Compound; System; Theory; Remark; Total spin population on the C atoms [electrons]; Total spin population on the Mg atoms [electrons]; Total spin population on the Sc atoms [electrons]; Total spin population on the Si atoms [electrons]
4H-silicon carbide; Mg atom occupying a Si lattice site adjacent to a Sc atom occupying a Si lattice site, 4H polytype, charge 0, spin 3/2, on the hexagonal site of Si and the quasi-cubic site of Si, about Cs symmetry; r²SCAN on HSE06 geometries; the ground state is unsure; 2.75; 0.12; 0.07; 0.06